Calculated properties

DFT-r2SCAN predicts that As vacancy at the As-type core of the Frank partial of vacancy character in GaAs (F-43m) (b = 1/3⟨111⟩, ξ = ⟨110⟩, SF plane (111), best core geometry from the search, supercell length 16.0 Å per defect along the line) (remark: this method missed its lab check in Si; may include the metastable core's own relaxation) has a binding energy to the dislocation in charge state 0 (positive = attractive) of 3.11 eV.